Simulation summary

r2SCAN with independent particles and HSE06's gap, at long wavelengths run on NaSbO2 (C2/c) finished: zero-frequency birefringence at the independent-particle level = 0.178, static refractive index in the independent-particle approximation = 2.04
r2SCAN run on Li2KBO3 (Amm2, orthorhombic) finished: net magnetization = 0.0 μB/atom
r2SCAN+rVV10 run on PbSrS2 (P4/mmm, tetragonal) finished: enthalpy of formation = -1.6 eV/atom
r2SCAN+rVV10 run on ZrCs2I3Cl3 (R3m, rhombohedral) finished: enthalpy of formation = -1.9 eV/atom